DFT results

hydroxylated wurtzite ZnO(0001) with a bridging OH density of 5.6 × 10¹⁴ cm⁻², surface Zn atom (bonded to 3 O, and to O of the adsorbate; 1.3 Å below the adsorbate-free surface's top heavy atom) beside intact adsorbed hexafluoroacetylacetone (enol), coverage 0.92 per nm² by HSE06 ΔSCF on r2SCAN+rVV10 geometries (remark: its lab check passed, but had no case like this; the slab has an unscreened polarization field; the slab's own field lowers the top's lines by roughly 0.2 eV against the substrate's; a bond of the surface opens) -> core-level Zn 2p3/2 binding-energy shift (relative to the substrate's own line) 0.03 eV
WO2Cl* dissociation into WO2* and Cl* on the Si-terminated (112) surface of tetragonal WSi2 with 12.9 preadsorbed O atoms per nm², 1.24 nm² cell by optB88-vdW//rev-vdW-DF2 (remark: the same calculation in rev-vdW-DF2 missed its lab check on clean surfaces' barriers; the saddle has no imaginary mode on a rigid slab; the surface itself rearranges; the layer rearranges into a higher form than its reference, and a lower one may exist; may include a further rebuilding of the surface) -> energy of the transition state less that on the clean surface, both relative to the gas 1.55 eV
cubic In2O3, Au-for-In substitution (Au(In)), on the In site with 6 O neighbours at a mean 2.18 Å, net spin 0 μB at charge +2 and 1 μB at charge +1 by DD-r2SCAN (remark: one charge is never the lowest (negative U); the carrier changes its orbital on the way; from an extrapolated curve; such barriers missed their lab check, and real ones can be far lower) -> classical capture barrier from the configuration-coordinate curves (electron capture at charge +2) 0.03 eV
wurtzite Al0.67Sc0.33N(0001) thin-film capacitor with its top and bottom Mo(110) electrodes shorted together, 8 cation planes thick, ordered alloy with zigzag chains of the rarer cation, bcc Mo strained to fit the film, abrupt single-domain model, with W in place of the metal of the electrode's first plane at its top interface, polarized toward the top interface by RPBE on r2SCAN+rVV10 geometries (remark: not checked against measurements) -> shift of the top interface's electron barrier from the unmodified interface's 0.07 eV